Simulation summary

Q: What does HLE17 give for ordered AlAs<sub>0.25</sub>Sb<sub>0.75</sub> [P-4m2]?
A: The electron band mass is 0.12 m0.

Task: estimate the SOGGA result for BaZrN2 [I-42d].
Answer: electron band mass 0.40 m0

Task: estimate the HISS result for CsYIn<sub>2</sub>Cl<sub>6</sub> [R3].
Answer: electron band mass 1.10 m0

Q: What does DFT-PBEsol give for SrGa<sub>2</sub>O<sub>4</sub> (strontium gallate) [C2]?
A: The electron band mass is 0.35 m0.

Q: What does r2SCAN-L give for PbZn<sub>3</sub>Hg<sub>2</sub>S<sub>5</sub>Se [Cm]?
A: The electron band mass is 0.20 m0.

Task: estimate the DFT-PBEsol result for CsLiCdSe<sub>2</sub> [I-4m2].
Answer: electron band mass 0.18 m0

Task: estimate the DFT-r2SCAN result for Ba2LuO3F [P4/nmm].
Answer: electron band mass 0.67 m0

Task: estimate the DFT-r2SCAN result for NaAlS<sub>2</sub> [P-3m1].
Answer: electron band mass 0.49 m0

Task: estimate the r2SCAN+D3(BJ)-ATM result for SOCl<sub>2</sub> (thionyl chloride) [P2<sub>1</sub>/m] (remark: doubtful).
Answer: electron band mass 2.64 m0

Q: What does r2SCAN+rVV10 give for HfPtS2Se2 [C2/m]?
A: The electron band mass is 0.41 m0.

Task: estimate the N12 result for NaCaBN<sub>2</sub> [I-4m2].
Answer: electron band mass 0.54 m0

Q: What does AK13 give for SrZn3S4 [P4/mmm]?
A: The electron band mass is 0.21 m0.